Within HSE03+SOC, rock-salt TaC in Fm-3m (+0.8% biaxial strain in the (110) plane) is found to have a calculated band gap of 0.00 eV.
Within WC, Ta2N in P-31m is found to have a density of states within about 0.2 eV of the Fermi level of 0.338 states/eV per atom.